First-principles data

At the HSE06 hybrid DFT level, the Nb_Ga defect in Al3GaP4 (space group P-43m) (an ordered alloy) (remark: a charge may not be stable) shows a highest stable charge of 2 e.
According to r2SCAN with HSE06 band edges, the H_P defect in Al3InP4 (space group P-43m) (an ordered alloy) has a highest stable charge of 2 e.
At the r2SCAN+rVV10 with HSE06 band edges level, the K_Al defect in Al2SbAs (space group P-4m2) (an ordered alloy) (remark: a further charge may be stable) shows a highest stable charge of 1 e and a lowest stable charge of -2 e.
According to DD-RSH-CAM, Er on Sn's site in Zn2SnO4 (space group P4122) (remark: the carriers may be the host's own; a charge may not be stable; this method missed its lab check) has a highest stable charge of 1 e.
According to DD-RSH-CAM, vanadium substituting for Al in AlInP2 (space group P-4m2) (remark: this method missed its lab check) has a highest stable charge of 0.00 e and a lowest stable charge of -1 e.
According to DD-RSH-CAM, the H_Se defect in Zn3MgSe4 (space group P-43m) (an ordered alloy) (remark: this method missed its lab check) has a highest stable charge of 1 e and a lowest stable charge of -1 e.
At the HSE06 hybrid DFT level, Ti on Al's site in Al4Sb3As (space group P-43m) (an ordered alloy) (remark: this method missed its lab check) shows a highest stable charge of 1 e and a lowest stable charge of -1 e.
According to DD-RSH-CAM, the Re_Al defect in Al7InN8 (space group Cm) (an ordered alloy, on the 4b site with 4 N neighbours at a mean 1.90 Å) has a highest stable charge of 4 e and a lowest stable charge of -1 e.
At the HSE06 hybrid DFT level, the Pd_Zn defect in sphalerite ZnTe (remark: a charge may not be stable) shows a highest stable charge of 1 e.
At the HSE06 hybrid DFT level, a Bi-for-Al substitution in luzonite Ga0.75Al0.25As (space group P-43m) (ordered alloy) shows a highest stable charge of 2 e and a lowest stable charge of 0.00 e.
At the HSE06 hybrid DFT level, the Pt_i defect in AlGa3P4 (space group P-43m) (an ordered alloy) (remark: a lower state may be missing; this method missed its lab check) shows a highest stable charge of 1 e and a lowest stable charge of 0.00 e.
According to r2SCAN+rVV10 with HSE06 band edges, interstitial K in rhombohedral Bi2Se3 (space group R-3m) (remark: a lower state may be missing; this method missed its lab check) has a highest stable charge of 1 e and a lowest stable charge of 0.00 e.
At the DD-RSH-CAM level, the Si_Mg defect in Al2MgO4 spinel (remark: a further charge may be stable) shows a highest stable charge of 2 e and a lowest stable charge of 0.00 e.
According to r2SCAN with HSE06 band edges, Ir on Mg's site in rutile MgF2 (space group P42/mnm) has a highest stable charge of 2 e.
According to r2SCAN+rVV10 with HSE06 band edges, the Bi_Sb defect in antimonselite (Sb2Se3) (on the 4c site with 6 Se neighbours at a mean 2.95 Å) (remark: a charge may not be stable; a further charge may be stable) has a highest stable charge of 2 e and a lowest stable charge of 0.00 e.
According to r2SCAN with HSE06 band edges, the Pt_Y defect in Al3YN4 (space group Cm) (an ordered alloy) (remark: a charge may not be stable; the carriers may be the host's own) has a highest stable charge of 3 e.
According to HSE06 hybrid DFT, the Re_Dy defect in C-type Dy2O3 (on the 8a site with 6 O neighbours at a mean 2.28 Å) has a highest stable charge of 4 e and a lowest stable charge of 0.00 e.
At the r2SCAN with HSE06 band edges level, Cd on Ti's site in tetragonal BaTiO3 (space group P4mm) (remark: the perfect host is probably unstable at 0 K; a further charge may be stable) shows a highest stable charge of 0.00 e and a lowest stable charge of -2 e.
At the DD-RSH-CAM level, the Fe_i defect in Zn4SeS3 (space group P-43m) (an ordered alloy) (remark: a lower state may be missing; a further charge may be stable; this method missed its lab check) shows a highest stable charge of 2 e.
At the HSE06 hybrid DFT level, the Zr_Al defect in Al8SbAs7 (space group F-43m) (an ordered alloy, on the 16e site with 4 As neighbours at a mean 2.48 Å) (remark: a further charge may be stable; this method missed its lab check) shows a highest stable charge of 1 e and a lowest stable charge of 0.00 e.
According to r2SCAN with HSE06 band edges, the Ga_Mg defect in ZnMgO2 (space group Pmc21) (an ordered alloy) (remark: this method missed its lab check) has a highest stable charge of 1 e and a lowest stable charge of 0.00 e.
At the HSE06 hybrid DFT level, the Pb_Mg defect in Zn7MgSe8 (space group F-43m) (an ordered alloy) (remark: a further charge may be stable) shows a highest stable charge of 2 e and a lowest stable charge of 0.00 e.
According to HSE06 hybrid DFT, the Si_Pb defect in rock-salt PbSe (space group Fm-3m) (remark: this method missed its lab check) has a highest stable charge of 2 e and a lowest stable charge of 0.00 e.
At the r2SCAN+rVV10 with HSE06 band edges level, the Ca_In defect in AlIn3As4 (space group P-43m) (an ordered alloy) (remark: a further charge may be stable; this method missed its lab check) shows a highest stable charge of 0.00 e and a lowest stable charge of -1 e.